At the optB86b-vdW level, AlAg5 (P4/mmm, no. 123) shows a density of states within about 0.4 eV of the Fermi level of 0.282 states/eV per atom. According to hybrid DFT (HSE06), a Ta substitutional on W (TaW) in WFeCa2O6 (R3, no. 146) (substituted fraction x = 1/4) has a density of states within about 0.4 eV of the Fermi level of 0.004 states/eV per atom, a net spin moment of the cell of 17 μB and a largest spin moment on one atom of 4.098 μB. At the vdW-DF3-opt2 level, A15 Mo3Ge (Pm-3n) shows a density of states within about 0.4 eV of the Fermi level of 0.514 states/eV per atom. At the DFT (r2SCAN) level, a Cd substitutional on Au (CdAu) (site 1 of 3) in In3Au4MgSr2 (C222, no. 21) (substituted fraction x = 1/12) shows a density of states within about 0.4 eV of the Fermi level of 0.461 states/eV per atom. According to DFT (r2SCAN), a neutral Sc-site vacancy (VSc) (next to 1 Rh, 3 Sc and 12 Zn) in Zn8RhSc3 (Cm, no. 8) (simulation box of 36 atoms) has a density of states within about 0.4 eV of the Fermi level of 0.454 states/eV per atom. According to MS0, SnAu2Ba2As (P-6m2, no. 187) (remark: doubtful) has a density of states within about 0.4 eV of the Fermi level of 0.430 states/eV per atom. According to hybrid DFT (HSE06), Re substituting for Ir in IrGe4 (P3121) (1 in 6) has a density of states within about 0.4 eV of the Fermi level of 0.239 states/eV per atom. According to r2SCAN+SOC, RuMg3 (I4/mmm, no. 139) has a density of states within about 0.4 eV of the Fermi level of 0.541 states/eV per atom. According to hybrid DFT (HSE06), Mn substituting for Fe in Nb2Fe (I4/mcm) (1 in 8) (remark: doubtful: the cell isn't fully relaxed) has a density of states within about 0.4 eV of the Fermi level of 0.722 states/eV per atom. According to DFT (r2SCAN), Co4Fe (P-6m2, no. 187) has a density of states within about 0.4 eV of the Fermi level of 0.899 states/eV per atom, a spin polarisation near the Fermi level of -72.40 % and a largest spin moment on one atom of 2.651 μB. According to DFT (r2SCAN), Hg substituting for In in phi-AgIn2 (I4/mcm) (1 in 16) has a density of states within about 0.4 eV of the Fermi level of 0.356 states/eV per atom. At the DFT (LDA) level, a neutral vanadium antisite on the Nb site in VNbC (C2/m, no. 12) (simulation box of 36 atoms) shows a density of states within about 0.4 eV of the Fermi level of 0.658 states/eV per atom. According to hybrid DFT (HSE06), a Zn substitutional on Al (ZnAl) in Al2IrTa (P4/mmm, no. 123) (substituted fraction x = 1/16) has a density of states within about 0.4 eV of the Fermi level of 0.192 states/eV per atom. According to DFT-PBEsol, an In substitutional on Co (InCo) in CsCl-type CoSi (12.5% In-doped) has a density of states within about 0.4 eV of the Fermi level of 0.765 states/eV per atom, a spin polarisation near the Fermi level of -5.43 % and a largest spin moment on one atom of 0.082 μB. According to hybrid DFT (HSE06), a neutral N interstitial defect (N_{i}) in Ba2S (P4/nmm, no. 129) (simulation box of 24 atoms) has a density of states within about 0.4 eV of the Fermi level of 0.587 states/eV per atom. According to DFT (r2SCAN), SrPt2GaGe (P4/nmm) has a density of states within about 0.4 eV of the Fermi level of 0.522 states/eV per atom. According to MS-PBEl, Pb substituting for Ru in B2 TiRu (Pm-3m) (25% Pb) has a density of states within about 0.4 eV of the Fermi level of 0.820 states/eV per atom. According to DFT (LDA), V2CuGa (P21/m) has a density of states within about 0.4 eV of the Fermi level of 0.701 states/eV per atom. At the hybrid DFT (HSE06) level, In3Hg2ZnBa6 (Immm, no. 71) shows a density of states within about 0.4 eV of the Fermi level of 0.676 states/eV per atom and an energy of mixing from Ba2ZnIn and Ba2HgIn in the Fm-3m structure of -0.009 meV/atom. According to GFN1-xTB (tight binding), a neutral Ti-site vacancy (VTi) (site 2 of 2) in Ti2Se3 (P21/m, no. 11) (simulation box of 30 atoms) (remark: doubtful: it relaxed to a cell whose proportions differ from the given one's by over 8%) has a density of states within about 0.4 eV of the Fermi level of 2.438 states/eV per atom. At the DFT-PBEsol level, La4SbTe3 (C2/m, no. 12) shows a density of states within about 0.4 eV of the Fermi level of 0.605 states/eV per atom. According to DFT-PBEsol, a Li substitutional on Ga (LiGa) in Ga2Ti6As (P-62m, no. 189) (16.7% Li-doped) has a density of states within about 0.4 eV of the Fermi level of 0.996 states/eV per atom. At the r2SCAN+rVV10+SOC level, Si substituting for Al in NbRu2Al (Fm-3m) (1 in 8) shows a density of states within about 0.4 eV of the Fermi level of 0.277 states/eV per atom. At the TM level, GaNb3C2 (P63/mmc, no. 194) shows a density of states within about 0.4 eV of the Fermi level of 0.303 states/eV per atom.